According to PBEsol, Al1 Hg1 Ir1 Ti1 (#216) has a formation energy of -0.36 eV per atom.